Computed values

orthorhombic NbTi$_{3}$Si$_{2}$Ge$_{2}$ (Pmmm) | rSCAN | average DOS within approximately ±0.2 eV of the Fermi level: 0.543 states/eV per atom
cubic gallium selenide (GaSe) (Fm$\bar{3}$m) | PBE+D3(BJ) | average DOS within approximately ±0.2 eV of the Fermi level: 0.403 states/eV per atom | mean Fermi speed: 10.03 10⁵ m/s
cubic Yb$_{3}$SnO (Pm$\bar{3}$m) | PBE | average DOS within approximately ±0.2 eV of the Fermi level: 0.647 states/eV per atom | arithmetic mean of the Voigt and Reuss shear moduli: 46.08 GPa | Young's modulus (Voigt–Reuss–Hill average): 110.6 GPa | elastic stiffness constant C$_{11}$: 119.4 GPa | elastic stiffness constant C$_{12}$: 32.38 GPa | elastic stiffness constant C$_{44}$: 47.87 GPa
rhombohedral Fe$_{4}$PbSi$_{3}$ (R3) | PBEsol | average DOS within approximately ±0.2 eV of the Fermi level: 0.879 states/eV per atom | spin polarization around the Fermi energy: -70.93 % | highest spin moment of any atom: 1.390 μ_B
orthorhombic Fe$_{2}$CoCu (Cmmm) | PBEsol (remark: doubtful) | average DOS within approximately ±0.2 eV of the Fermi level: 0.789 states/eV per atom
orthorhombic In$_{3}$GaSe$_{4}$ (Cmmm) | WC | average DOS within approximately ±0.2 eV of the Fermi level: 0.378 states/eV per atom
cubic platinum silicide (PtSi) (P2$_{1}$3) | PBE | average DOS within approximately ±0.2 eV of the Fermi level: 0.233 states/eV per atom
AuMn2VO4 (Pmmm) | LDA | average DOS within approximately ±0.2 eV of the Fermi level: 0.538 states/eV per atom | spin polarization around the Fermi energy: 33.53 % | highest spin moment of any atom: 4.153 μ_B